compound & system & functional & remark & O 1s binding energy shift in the initial-state approximation, relative to the O mean in the pristine film [eV] & initial-state chemical shift of the O 1s XPS binding energy from the same atom's defect-free value [eV] \\
\hline
In-Ga-Zn oxide (amorphous, 4:2:3 metal atomic ratio) & O atom (neighbours Ga at 1.81 Å (which has 3 O), Ga at 1.84 Å (4 O), Zn at 1.98 Å (4 O); 2.88 Å from the defect) at an O vacancy holding one H (charge -1; as H on metal; the missing O was bonded to 2 In and 1 Ga; nearest metals In at 1.8 Å, In at 1.8 Å, Ga at 2.1 Å, In at 3.1 Å and Ga at 3.2 Å) & r²SCAN & not checked against measurements; a learned potential made the glass; it may ionize in a larger cell; metals trap two of the electrons, and in HSE06 such forms are almost never as stable as charge +1; without the cell's charged background, about 0.2 eV higher per unit of positive charge; with the core hole its sign may differ & 0.07 & 0.19 \\